Computed values

orthorhombic BaNa2GeSSe3 in Cmc2_1 was studied in HSE06, where its volume per atom equals 27.1 Å3/atom.

Within r²SCAN, orthorhombic TaSe2 in Fmm2 (+2% biaxial strain in the (010) plane) is found to have an average DOS within approximately ±0.2 eV of the Fermi level of 0.809 states/eV per atom and an average electron speed at the Fermi level of 2.597 10⁵ m/s.